First-principles data

[PBEsol] (0001)-oriented GaAlO3 surface (R-3), 8.8 Å film: mean distance to the nearest neighbour = 1.855 Å, distance between the film's outermost nuclei = 6.870 Å, shortest distance between two atoms = 1.775 Å
[PBEsol] (10-10)-oriented wurtzite CdS surface (P63mc), 10.7 Å film: mean distance to the nearest neighbour = 2.467 Å, distance between the film's outermost nuclei = 8.761 Å, shortest distance between two atoms = 2.401 Å